Simulation summary

Formula  Space group  Method  Density of states at the Fermi level [per eV per atom]
Rh₂Pt₈Sn  C2/m, no. 12  DFT (r2SCAN)  1.05
Mg₂Ni₃In₃  P6₃/mcm, no. 193  DFT (r2SCAN)  0.32
HfPdAuZn  F4̄3m, no. 216  DFT (r2SCAN)  0.49
La₂FeIr₃As₄  P4̄m2, no. 115  DFT (r2SCAN)  0.43
MnP-type RhSb  -  DFT (r2SCAN)  0.37
InSb₂Te₄  Cmcm, no. 63  r2SCAN+rVV10  0.38
V₄O₇F₅  C2, no. 5  r2SCAN+U  0.21
Ba₂PdAu₇  P4̄m2, no. 115  DFT (r2SCAN)  0.19
Sc₂MnPdC  P4/mmm, no. 123  DFT (r2SCAN)  0.44
Fe₃Ni₄  I4/mmm, no. 139  DFT (r2SCAN)  0.75
Y2RhAu3Ga4  P-4m2  DFT (r2SCAN)  0.43
Ca₂MgPd₄Ge₃  P4̄m2, no. 115  DFT (r2SCAN)  0.51